[r2SCAN] amorphous GaZnO_x (Ga/Zn = 2/1), 48 Ga atoms, defect-free, quenched sample 6 (remark: not checked against measurements; a learned potential made the glass): standard deviation over atoms of the initial-state Ga 1s shift = 0.19 eV, lowest initial-state Ga 1s binding-energy shift (relative to their mean) = -0.47 eV, highest initial-state Ga 1s binding-energy shift (relative to their mean) = 0.42 eV